[LDA] HMnSe2 (Cmcm): atomic volume = 17.1 A^3/atom
[HSE06@PBE] Zn2SeTe (R3m), +1.5% biaxial strain in the (0001) plane: calculated bandgap energy = 1.39 eV; vs experimental value: unstrained ZnSe0.5Te0.5 (alloy, F-43m): band gap 2.3 eV